{"compound": "rhombohedral neodymium aluminum oxide", "system": "neutral missing Al atom", "method": "DFT-r2SCAN", "remark": "4f moments left out", "change of the net moment by a vacancy [μB]": 1}
{"compound": "Sr₃Nb₂O₇", "space_group": "I4/mmm", "system": "neutral missing O atom", "method": "DFT-r2SCAN", "change of the net moment by a vacancy [μB]": 0.16}
{"compound": "LaPtTlH₂", "space_group": "P6₃/mmc", "system": "neutral missing La atom", "method": "DFT-r2SCAN", "change of the net moment by a vacancy [μB]": 0.00}
{"compound": "BaSm2Se4", "space_group": "Pnma", "system": "neutral Se vacancy", "method": "r2SCAN+rVV10", "remark": "4f moments left out", "change of the net moment by a vacancy [μB]": 0.95}
{"compound": "In2Ga4O9", "space_group": "P-3c1", "system": "neutral O vacancy", "method": "DFT-r2SCAN", "change of the net moment by a vacancy [μB]": 0.00}
{"compound": "InSbSe", "space_group": "Pm", "system": "neutral missing Se atom", "method": "r2SCAN+rVV10", "change of the net moment by a vacancy [μB]": 0.00}
{"compound": "AgInGeSe₄", "space_group": "I4̄", "system": "neutral missing Se atom", "method": "DFT-HSE06", "change of the net moment by a vacancy [μB]": 0.00}
{"compound": "Sr₃RhSn₃", "space_group": "C2/m", "system": "neutral missing Sn atom", "method": "DFT-r2SCAN", "change of the net moment by a vacancy [μB]": 0.00}
{"compound": "ZnPdPt2O6", "space_group": "Cmmm", "system": "neutral O vacancy", "method": "DFT-r2SCAN", "change of the net moment by a vacancy [μB]": 0.00}
{"compound": "Cu2CoO3", "space_group": "Pmmn", "system": "neutral O vacancy", "method": "DFT-r2SCAN", "change of the net moment by a vacancy [μB]": 0.00}
{"compound": "BaB2Se6", "space_group": "Cmce", "system": "neutral B vacancy", "method": "DFT-r2SCAN", "change of the net moment by a vacancy [μB]": 1}
{"compound": "Pt₈Al", "space_group": "I4/mmm", "system": "neutral missing Pt atom", "method": "DFT-r2SCAN", "change of the net moment by a vacancy [μB]": 0.00}
{"compound": "Al2WO6", "space_group": "Pbcn", "system": "neutral W vacancy", "method": "DFT-r2SCAN", "change of the net moment by a vacancy [μB]": 2}
{"compound": "Sc₃Zr₅N₈", "space_group": "R3̄m", "system": "neutral missing N atom", "method": "DFT-r2SCAN", "change of the net moment by a vacancy [μB]": 0.00}
{"compound": "AgGe₂Te₃", "space_group": "Immm", "system": "neutral missing Te atom", "method": "r2SCAN+rVV10", "change of the net moment by a vacancy [μB]": 0.00}
{"compound": "Ta₂AlC", "space_group": "P6₃/mmc", "system": "neutral missing Al atom", "method": "DFT (LDA)", "change of the net moment by a vacancy [μB]": 0.00}